Computed values

TiC (titanium carbide) (space group Fm-3m), vacancy-assisted La migration, on the Ti sublattice, in a pair with one Ti vacancy | RPBE on r²SCAN geometries (remark: not checked against measurements) | impurity–vacancy binding energy (positive if attractive): 3.05 eV